We ran HSE on a nearest-neighbor $\mathrm{Cd_{Ga}}$–$\mathrm{Zn_{Ga}}$ pair in wurtzite GaN (charge -1, spin 1/2, about C1 symmetry, nucleus: N with 2 Ga at 1.91 to 1.92 Å, 1 Zn at 2.01 Å and 1 Cd at 2.22 Å, with the most spin) and found that its isotropic ¹⁴N hyperfine coupling a is 21.5 MHz, its axial ¹⁴N hyperfine coupling b (A∥ = a + 2b) is 28.7 MHz, its quadrupole coupling eQVzz/h of ¹⁴N is 4.31 MHz, its field-gradient asymmetry η is 0.28, its net spin on the atom (in its Voronoi cell) is 0.602 electrons and its net s spin on the atom (in its PAW sphere) is 0.015 electrons.
We ran r2SCAN on HSE06 geometries on $\mathrm{Tc_{Si}}$ in beta-Si$_{3}$N$_{4}$ (charge 0, spin 1/2, about Cs symmetry, nucleus: N with 2 Si at 1.71 Å and 1 Tc at 2.02 Å, 2.02 Å from the atom with the most spin) (remark: in a test radical the isotropic part was over 25% off the all-electron value) and found that its isotropic ¹⁴N hyperfine coupling a is -2.82 MHz and its axial ¹⁴N hyperfine coupling b (A∥ = a + 2b) is 0.77 MHz.